DFT results

r²SCAN+rVV10 run on monoclinic (P21/c) HfO2 with Y on 6.25% of the cation sites and compensating vacancies on 1.56% of the O sites, with the dopants filling adjacent cation planes in turn, normal to the polar phase's c axis, stress-free, Hf30Y2O63 cell (remark: not checked against measurements) finished: one third of the trace of the optical dielectric tensor = 4.51
ωB97M-V//PBE0-D3(BJ) run on gas-phase reaction Al(CH3CH(CH2)CH3)2(iPr-amd) → Al(CH3CH(CH2)CH3)(iPr-amd)(CH3) + CH3CHCH2, iPr-amd: N,N'-diisopropylacetamidinate (remark: this method missed its lab check on main-group barriers) finished: activation enthalpy of an individual reaction step at 298 K = 233.1 kJ/mol
r²SCAN+rVV10 run on stack of two antiparallel PtS2 monolayers slipping from the AbC AcB to the AbC BaC stacking sequence, biaxial strain ε = +4%, site order: bottom to top, uppercase = anion (remark: not checked against measurements) finished: shear DW energy (FK model) = 1.014 eV/nm, tensile domain wall energy (Frenkel-Kontorova model) = 1.571 eV/nm, Frenkel–Kontorova width of a tensile-type domain wall = 5.00 nm
r2SCAN meta-GGA run on monoclinic Ga2O3, complex of a silicon-for-gallium substitution and hydrogen in an interstitial position, charge 0, at a 4-fold site of Ga, C1 symmetry, local vibrational mode: the 2nd highest of 5 finished: vibrational frequency in the harmonic approximation = 1632 cm^-1, harmonic frequency with the defect's H replaced by D = 1174 cm^-1
r2SCAN meta-GGA run on RuAl [Pm-3m], Pt migration by the vacancy mechanism, on Al's site, paired with a vacancy of Al (remark: not checked against measurements; a lower, disordered structure isn't counted; a structure wasn't relaxed in its final electronic state; the vacancy wasn't relaxed in its final electronic state) finished: Eb(solute–vacancy), with Eb > 0 for attraction = 0.57 eV
transition-state theory on r²SCAN+rVV10 run on organosilicate glass (SiCOH) with one methyl group to three Si (modelled as Si30C10O55H30), reaction Si-O + HF → Si-F + H-O of one molecule with one Si-O bond, at one 1.63 Å bond picked for a low transition state, with the attacked Si bonded to 4 O, and the leaving O to 2 Si at an angle of 127° to the bond (remark: not checked against measurements; the glass is a bond-switching model; no tunnelling or back reaction) finished: lg A at 900 °C (prefactor A in s⁻¹, incl. ZPVE contribution) = 12.0
LAK on r²SCAN geometries run on amorphous InGaZnO4 of low density (4.75 g/cm³), O atom (bonded to 1 In, 1 Ga and 1 Zn; to 1 In and 2 Ga without the defect; 1.46 Å from the defect) at interstitial H (charge +1; as a hydroxyl; nearest metals Ga at 2.2 Å, Zn at 2.3 Å, Zn at 2.4 Å, In at 3.1 Å and Ga at 3.1 Å) (remark: such values missed their lab check; a learned potential made the glass; includes a lasting rearrangement of the glass; the sign means little, as η is near 1) finished: ¹⁷O QCC (C_Q) = 2.42 MHz
optB88-vdW//rev-vdW-DF2 run on the reaction Ru(acac)* + O* → Ru(CH3C(O)CHC(CH2)O)* + OH* on Ru(10-11), acac: acetylacetonate (remark: the same calculation in rev-vdW-DF2 missed its lab check; close to its periodic image, so may depend on the cell's size; the barrier may be too low, as DFT didn't follow the whole path) finished: transition-state energy relative to the separately adsorbed reactants = 1.11 eV
r2SCAN meta-GGA run on ordered Hf0.5Zr0.5O2 [Pc, monoclinic], hydrogen in an interstitial position, ordered alloy, ground-state structure in each charge state (remark: not checked against measurements) finished: lowest of the three principal elastic dipole components, charge -1, Fermi level pinned to the VBM (positive = lattice dilation) = -2.0 eV, intermediate principal double-force moment of the defect (elastic dipole, positive = expansive), charge -1, Fermi level at the top of the valence band = 5.9 eV, highest elastic dipole principal value for the defect with charge -1, Fermi level at the top of the valence band (expansion positive) = 9.1 eV
RPBE run on Bi in the symmetric tilt Σ3(111)/[1-10] GB of fcc Cu, 1 solute atom per 0.66 nm² (remark: the same calculation in r2SCAN missed its lab check) finished: segregation energy at the preferred site with respect to the substitutional position in bulk Cu (negative = exothermic) = 0.03 eV
optB88-vdW//rev-vdW-DF2 run on MoO2Br2 [Cc, monoclinic] (remark: not checked against measurements; has imaginary modes) finished: heat of formation (from solid Mo and O₂ gas and Br₂ gas) = -1.57 eV atom⁻¹
BEEF-vdW on rev-vdW-DF2 geometries run on clean monoclinic WO3(001), ordered monolayer of the phosphonic acid C11H25O3P (R-PO(OH)2 → RPO3H* + H*, R = undecyl, H* on a surface anion), coverage 1.84 molecules nm⁻², 1 per surface cell (remark: not checked against measurements; protons moved, so the layer isn't quite the equation's product) finished: ΔE_rxn per molecule (vs uncoated surface + gas, negative if favourable) = -2.21 eV
B3LYP-D4/C-PCM run on the second intermediate in the aqueous cleavage of the Ti-O bond of Ti(OH)2F-OTi(OH)3 (a cluster model of TiO2) by HCl, 3 further explicit waters, etchant at 1 mol/L, its parts already together, a path on which the metal first binds the new group; at this point: with the bond whole and a new group other than water on the metal finished: Ti(central)–O(leaving) bond length = 2.056 Å, Ti–Cl bond distance (new bond) = 2.362 Å, angle between the newly bound group and the leaving group at the reaction center = 154 degrees
binary-encounter-Bethe (BEB) theory on Hartree-Fock orbitals with an ωB97M-V threshold run on gaseous ZrHCl2, name: dichlorohydridozirconium (remark: not checked against measurements; Hartree-Fock's electronic state may differ from DFT's) finished: maximum of the total ionization cross section σ_ion(E) for electron collisions = 11.0 Å², electron energy at the ionization cross section maximum = 68 eV
ωB97M-V/SMD//B3LYP-D4 run on first transition state in the aqueous oxidation of the Si-Si bond of Si(SiH3)(CH3)(OH)-SiH3 (a cluster model of silicon with carbon) by H2O2, 3 further explicit waters, etchant at 1 mol/L, multistep oxidation; at this point: Si-O forms and 2 H transfers finished: WBI(Si–Si_leaving) = 0.91, IAO charge on the central Si atom = 0.93 e, IAO partial charge of the leaving silicon atom = 0.30 e, Wiberg index of the developing Si···O bond = 0.41
transition-state theory on optB88-vdW//r²SCAN+rVV10 run on amorphous Si3N4, surface groups: 4.3 NH2/nm² + 4.3 NH/nm², reaction N-[C2H6ClSi]* + MoO2Cl2 → N-MoOCl2(O[C2H6ClSi])* at a full inhibitor layer of dichlorodimethylsilane (bound by SiMe2Cl2 + H* → SiC2H6Cl* + HCl; 2.6 per nm²), 10 Pa gas pressure, 1.16 nm² cell (remark: not checked against measurements; an unconfirmed saddle; its edge-sharing tetrahedra may be unusually reactive; one patch of a glass that a learned potential made; the slab has a lower form; with estimated vibrations) finished: log10[k(400 °C)/s⁻¹] for the adsorbed precursor state reacting = -3.8
LAK on r²SCAN geometries run on amorphous In-Ga-Zn-O (In:Ga:Zn = 1:2:1), Ga atom (bonded to 4 O at 1.82 to 1.87 Å) (the lower in coupling of 2 such), quenched sample no. 4, free of defects (remark: such values missed their lab check; a learned potential made the glass) finished: C_Q(⁷¹Ga) = -17.4 MHz
r2SCAN meta-GGA run on MoN (molybdenum nitride) [Pnma, orthorhombic], cobalt-for-nitrogen substitution, chemical-potential range limited by precipitation of the pure elements or by vacancies forming spontaneously, without other compounds as competing phases (remark: not checked against measurements; the perfect host can distort, which makes this less sure) finished: solution energy of Co under Mo-rich conditions, relative to bulk Co = 3.76 eV, solution energy of Co under N-rich conditions, relative to bulk Co = 4.79 eV
LAK on r²SCAN geometries run on amorphous In-Ga-Zn oxide (In:Ga:Zn = 1:3:6), O atom (bonded to 1 Ga and 3 Zn; 3.48 Å from the defect) at interstitial H (charge +1; as a hydroxyl; nearest metals Ga at 2.4 Å, Zn at 2.4 Å, Ga at 2.6 Å, In at 2.9 Å and Ga at 3.1 Å) (remark: such values missed their lab check; a learned potential made the glass) finished: ¹⁷O QCC (C_Q) = -1.85 MHz
r²SCAN+rVV10 run on 5-layer stack of WS2 in AbA BcB CbC BaB AcA stacking, sites labeled bottom to top, uppercase for anions and lowercase for cations (remark: not checked against measurements) finished: valence band maximum at the Γ point with respect to the top-surface vacuum level = -5.406 eV, layer-resolved VBM weight (layer 1, numbered bottom to top) = 2 %, layer-resolved VBM weight (layer 2, numbered bottom to top) = 13 %, layer-resolved VBM weight (layer 3, numbered bottom to top) = 31 %, layer-resolved VBM weight (layer 4, numbered bottom to top) = 40 %, layer-resolved VBM weight (layer 5, numbered bottom to top) = 14 %
r²SCAN+rVV10 run on TiN (100), bare, inhibitor layer of CF3COOH (bound by CF3COOH → C2O2F3* + ½ H2), in-plane cell area 1.78 nm² (remark: this method missed its lab check on layers' densities and losses) finished: saturation uptake per unit area, until sites run out or further molecules gain over 2.0 eV less than the first = 5.6 molecules per nm²
RPBE//rev-vdW-DF2 run on Al(C2H5)2Br on Al/Sc-terminated Al3Sc(111) (remark: the same calculation in rev-vdW-DF2 missed its lab check; some starts fell apart, so it may be short-lived) finished: energy of adsorption (negative = exothermic) = -0.52 eV, ΔE_form (ref. Al(s), HBr(g), CH4(g), H2(g)) = 1.61 eV
HSE06 on r²SCAN geometries run on SiC [P63mc], inversion domain boundary of Holt's type on (10-10), after sliding sideways from the ideal structure (remark: not checked against measurements) finished: fault energy per unit area = 2038 mJ/m²
r²SCAN+rVV10 run on a-SiO2 terminated by OH at an areal density of 4.1 nm⁻², band of the Si-O stretch of OH bonded to Si (mixed with the motion of the slab's own bonds; one mode per cell) at the reacting site after the step O-H* + SiPh(OMe)3 → O-SiPh(OMe)2* + MeOH, 1.5 nm² per periodic cell (remark: not checked against measurements; one small patch, and a learned potential made the glass; the product may have lower forms) finished: absolute IR intensity A per cell (E-field perpendicular to the surface) = 42 km/mol